DFT results

1. Ag₂BiCs (R3̄m): HSE06 with spin-orbit coupling band gap by HSE06 with spin-orbit coupling 0.00 eV, topological band gap by HSE06 0.00 eV
2. Bi₂Sb₂Te₃ (R3̄m): HSE06 with spin-orbit coupling band gap by HSE06 with spin-orbit coupling 0.00 eV, inversion energy by HSE06 (negative if inverted) -1.25 eV, topological band gap by HSE06 0.00 eV
3. RbLi2Au3Bi2 (R-3m): HSE06 with spin-orbit coupling band gap by HSE06 with spin-orbit coupling 0.00 eV, inversion energy by HSE06 (negative if inverted) -0.71 eV
4. beta-O₂Pb: HSE06 with spin-orbit coupling band gap by HSE06 with spin-orbit coupling 0.00 eV, inversion energy by HSE06 (negative if inverted) -0.05 eV, topological band gap by HSE06 0.00 eV
5. PbTeZr (P4/nmm): HSE06 with spin-orbit coupling band gap by HSE06 with spin-orbit coupling 0.00 eV
6. BiCdTe (R-3m): HSE06 with spin-orbit coupling band gap by HSE06 with spin-orbit coupling 0.00 eV, topological band gap by HSE06 0.00 eV
7. rock-salt SnTe: HSE06 with spin-orbit coupling band gap by HSE06 with spin-orbit coupling 0.10 eV, inversion energy by HSE06 (negative if inverted) -0.10 eV, topological band gap by HSE06 0.00 eV
8. CLa₂Pb₂Sc₂ (I4/mmm): HSE06 with spin-orbit coupling band gap by HSE06 with spin-orbit coupling 0.00 eV, inversion energy by HSE06 (negative if inverted) -0.62 eV
9. BaP₂Pb₂ (R3̄m): HSE06 with spin-orbit coupling band gap by HSE06 with spin-orbit coupling 0.19 eV, inversion energy by HSE06 (negative if inverted) 0.19 eV
10. CsHTl (R3̄m): HSE06 with spin-orbit coupling band gap by HSE06 with spin-orbit coupling 0.83 eV, topological band gap by HSE06 0.83 eV
11. As₂GeTe₄ (I4/mmm): HSE06 with spin-orbit coupling band gap by HSE06 with spin-orbit coupling 0.00 eV, topological band gap by HSE06 0.00 eV
12. AgF (F4̄3m): HSE06 with spin-orbit coupling band gap by HSE06 with spin-orbit coupling 1.73 eV, inversion energy by HSE06 (negative if inverted) 1.73 eV, topological band gap by HSE06 0.00 eV
13. SrPb2Bi2 (P-3m1): HSE06 with spin-orbit coupling band gap by HSE06 with spin-orbit coupling 0.00 eV, inversion energy by HSE06 (negative if inverted) -0.92 eV, topological band gap by HSE06 0.00 eV
14. Bi₂PbPdSe₄ (R3̄m): HSE06 with spin-orbit coupling band gap by HSE06 with spin-orbit coupling 0.00 eV, inversion energy by HSE06 (negative if inverted) -0.50 eV, topological band gap by HSE06 0.00 eV